Computed values

r2SCAN predicts that CSc4Se3 (space group I4/mmm) has a spectral width of the hyperbolic regime of 0.00 eV and a mean interband ε″ (800–2500 nm) of 6.4.
r2SCAN predicts that MgPt2Zn2 (space group C2/m) has a spectral width of the hyperbolic regime of 0.00 eV and a mean interband ε″ (800–2500 nm) of 23.
r2SCAN predicts that Ba2Au4AlGe3 (space group P-4m2) has a spectral width of the hyperbolic regime of 0.00 eV and a mean interband ε″ (800–2500 nm) of 28.
r2SCAN predicts that Ba3Nb2O9Sc (space group P-3m1) has a spectral width of the hyperbolic regime of 0.00 eV and a mean interband ε″ (800–2500 nm) of 0.28.
r2SCAN predicts that Ni4TaZn5 (space group P4/mmm) has a spectral width of the hyperbolic regime of 0.00 eV and a mean interband ε″ (800–2500 nm) of 42.
r2SCAN predicts that AsSeY2 (space group R-3m) has a spectral width of the hyperbolic regime of 0.00 eV and a mean interband ε″ (800–2500 nm) of 2.6.
r2SCAN gives LaPt2Ti2 (space group I4/mmm) a spectral width of the hyperbolic regime of 0.00 eV and a mean interband ε″ (800–2500 nm) of 27.
r2SCAN predicts that Hf3Rh2Ta (space group P4/mmm) has a spectral width of the hyperbolic regime of 0.00 eV and a mean interband ε″ (800–2500 nm) of 46.
r2SCAN predicts that Y4Rh3Pd (space group P4/mmm) has a spectral width of the hyperbolic regime of 0.00 eV and a mean interband ε″ (800–2500 nm) of 32.
r2SCAN gives C2Sc3Zn (space group P6_3/mmc) a spectral width of the hyperbolic regime of 0.23 eV and a mean interband ε″ (800–2500 nm) of 20.
r²SCAN+rVV10 predicts that PTe5Y5 (space group C2/m) has a spectral width of the hyperbolic regime of 0.00 eV and a mean interband ε″ (800–2500 nm) of 3.7.
r2SCAN predicts that Cu5NiZn (space group Cm) has a spectral width of the hyperbolic regime of 0.00 eV and a mean interband ε″ (800–2500 nm) of 17.
r²SCAN+rVV10 predicts that MoSe4Ta (space group P-6m2) has a spectral width of the hyperbolic regime of 0.14 eV and a mean interband ε″ (800–2500 nm) of 2.4.
r2SCAN gives Zn3InGa2 (space group C2/m) a spectral width of the hyperbolic regime of 0.00 eV and a mean interband ε″ (800–2500 nm) of 87.
r2SCAN predicts that AgNiSc3 (space group Fmmm) has a spectral width of the hyperbolic regime of 0.00 eV and a mean interband ε″ (800–2500 nm) of 38.
r2SCAN predicts that SrAu2Zn3 (space group P6/mmm) has a spectral width of the hyperbolic regime of 0.00 eV and a mean interband ε″ (800–2500 nm) of 30.